Simulation summary

At the HSE06 ΔSCF level, an O atom (bonded to 1 Si at 1.63 Å and 2 Zr at 2.20 to 2.26 Å; 4.5 Å from the defect's centre; 0.9 Å into the amorphous ZrO2 from the interface) at an O vacancy (charge 0; 3.1 Å into the amorphous SiO2 from the interface) in a stack of amorphous ZrO₂ film on amorphous SiO₂ (remark: atoms' shifts narrowly missed their lab check; one small model of the interface) shows a XPS binding-energy shift of O 1s from the same atom's defect-free value of -0.04 eV.
At the HSE06 ΔSCF on r²SCAN geometries level, an O atom (neighbours Ga at 1.87 Å (which has 4 O), Ga at 1.97 Å (4 O), In at 2.27 Å (5 O), In at 2.47 Å (6 O); 1.48 Å from the defect) at an O vacancy (charge +2; the missing O was bonded to 3 Ga; nearest metals Ga at 1.6 Å, Ga at 2.0 Å, Ga at 2.1 Å, In at 2.9 Å and Ga at 3.6 Å) in amorphous In-Ga oxide (In:Ga = 1:5) (remark: not checked against measurements; a learned potential made the glass; without the cell's charged background, about 0.2 eV higher per unit of positive charge) shows an O 1s XPS binding energy shift vs. the mean over O atoms in the defect-free film of 0.74 eV.
At the HSE06 ΔSCF on r²SCAN+rVV10 geometries level, an O atom (bonded to H and C, and to La of the surface; donating an H bond to O) of intact adsorbed MeOH on hydroxylated (0001) surface of hexagonal La₂O₃ with 10.0 OH groups per nm² (adsorption density 0.83 nm⁻²) (remark: not checked against measurements; one of several forms of this termination; the surface is metastable, as it has a lower form; a bond of the surface opens; a little less sure, as it converged slowly) shows a chemical shift ΔEb of the O 1s binding energy relative to O bound to H and C in gaseous methyl alcohol of -2.71 eV.
At the r²SCAN ΔSCF level, an O atom (neighbours Ga at 1.82 Å (which has 4 O), Ga at 2.05 Å (5 O), In at 2.19 Å (5 O); 2.48 Å from the defect) at an O vacancy with one H 3.3 Å away (charge -1; as H on metal; the missing O was bonded to 1 In and 2 Ga; the metals nearest to the vacant site are In at 1.5 Å, Ga at 1.7 Å, Ga at 2.7 Å, Ga at 3.5 Å and In at 3.7 Å) in amorphous indium gallium oxide with an atomic In:Ga ratio of 1:1 (remark: not checked against measurements; a learned potential made the glass; metals trap two of the electrons, and in HSE06 such forms are almost never as stable as charge +1; without the cell's charged background, about 0.2 eV higher per unit of positive charge) shows an O 1s XPS binding energy shift vs. the mean over O atoms in the defect-free film of -0.59 eV.
At the HSE06 ΔSCF level, an O atom (bonded to 1 H at 0.96 Å and 1 Ge at 1.74 Å with an angle of 117°; bonded to the added H; 1.9 Å into the amorphous GeO2 from the interface) at interstitial H (charge 0; spin moment 1 μB; 2.4 Å into the amorphous GeO2 from the interface) in a stack of GeO₂ layer on the (001) surface of germanium (remark: atoms' shifts narrowly missed their lab check; one small model of the interface; the mean of any spin-split line; the H stays a proton, with its electrons on the stack's own atoms) shows a ΔBE(O 1s) vs. the interior mean of defect-free amorphous GeO₂ of 0.60 eV.
At the r²SCAN ΔSCF on r²SCAN+rVV10 geometries level, an O atom (bonded to H and O, and to W of the surface) of intact adsorbed H2O2 on clean W(110) (adsorption density 0.88 nm⁻²) (remark: not checked against measurements; at best metastable, as a reacted form is lower) shows an O 1s core-level shift relative to O bonded to H and O in gas-phase H₂O₂ (adsorbate-free surface's work function added) of -2.85 eV, an initial-state part of the O 1s shift (relative to O bonded to H and O in gaseous H2O2, after adding the adsorbate-free surface's work function) of 2.09 eV and a final-state (screening) part of the O 1s shift (relative to O bonded to H and O in gaseous H2O2, after adding the adsorbate-free surface's work function) of -4.94 eV.
At the PBEsol ΔSCF on HSE06 geometries level, an O atom (bonded to 2 Si at 1.65 Å with an angle of 149°; 3.5 Å from the defect's centre; 0.2 Å into the Si from the interface) at an O vacancy (charge 0; 2.8 Å into the amorphous Al2O3 from the interface) in a stack of Al₂O₃ layer on the (001) surface of silicon (remark: atoms' shifts narrowly missed their lab check; one small model of the interface) shows a XPS binding-energy shift of O 1s from the same atom's defect-free value of -0.08 eV, an O 1s chemical shift due to initial-state effects, relative to the same atom in the defect-free system of -0.08 eV and a screening part of the defect-induced O 1s core-level shift (same atom, with vs. without the defect) of 0.00 eV.
At the HSE06 ΔSCF level, an O atom (bonded to 3 Al at 1.77 to 1.82 Å; 2.2 Å from the defect's centre; 2.8 Å into the amorphous Al2O3 from the interface) at an O vacancy (charge 0; 2.6 Å into the amorphous Al2O3 from the interface) in a stack of amorphous Al₂O₃ film on amorphous SiO₂ (remark: atoms' shifts narrowly missed their lab check; one small model of the interface) shows a ΔBE(O 1s) vs. the interior mean of defect-free amorphous Al₂O₃ of 0.60 eV.
At the r²SCAN ΔSCF level, an O atom (neighbours Ga at 1.89 Å (which has 4 O), Ga at 1.89 Å (3 O), In at 2.18 Å (5 O); 2.8 Å from the defect) at interstitial H (charge -1; as H on metal; nearest metals Ga at 1.6 Å, Ga at 2.2 Å, Ga at 2.6 Å, In at 2.8 Å and Ga at 3.1 Å) in amorphous indium gallium oxide with an atomic In:Ga ratio of 1:2 (remark: not checked against measurements; a learned potential made the glass; usually not the lowest form at this charge; without the cell's charged background, about 0.2 eV higher per unit of positive charge) shows an O 1s XPS binding energy shift vs. the mean over O atoms in the defect-free film of -0.13 eV.
According to HSE06 ΔSCF, an O atom (bonded to 1 H at 1.00 Å, 1 Ga at 1.88 Å and 1 In at 2.12 Å; bonded to the added H; 2.5 Å into the amorphous InGa3Zn2O8 from the interface) at a Ga vacancy with added 2 H (charge -1; 2.9 Å into the amorphous InGa3Zn2O8 from the interface) in a stack of amorphous HfO₂ film on amorphous InGa₃Zn₂O₈ (remark: atoms' shifts narrowly missed their lab check; one small model of the interface; includes a wider rearrangement of the stack) has a ΔBE(O 1s) vs. the interior mean of defect-free amorphous InGa₃Zn₂O₈ of 0.81 eV.
At the r²SCAN ΔSCF on HSE06 geometries level, an O atom (bonded to 1 Al at 1.88 Å and 2 Ge at 1.91 to 1.92 Å; 4.2 Å from the defect's centre; 0.6 Å into the amorphous Al2O3 from the interface) at a Ge dangling bond (backed by three Ge) with N in place of the Ge (charge -1; spin moment 1 μB; 1.2 Å into the Ge from the interface) in a stack of Al₂O₃ layer on the (001) surface of germanium (remark: atoms' shifts narrowly missed their lab check; one small model of the interface; the mean of any spin-split line) shows a XPS binding-energy shift of O 1s from the same atom's defect-free value of -0.26 eV.
According to PBEsol ΔSCF on HSE06 geometries, an O atom (bonded to 2 Si at 1.62 Å with an angle of 139°; 5.5 Å into the amorphous SiO2 from the interface) in a stack of SiO2 on 3C-SiC(001) (remark: atoms' shifts narrowly missed their lab check; one small model of the interface) has an oxygen 1s binding energy minus its average over the interior of the amorphous SiO₂ layer of -0.11 eV, an O 1s XPS shift (initial-state part, referenced to the average peak position inside the amorphous SiO₂ film) of -0.15 eV and an O 1s final-state shift vs. the mean BE inside the a-SiO₂ layer of 0.04 eV.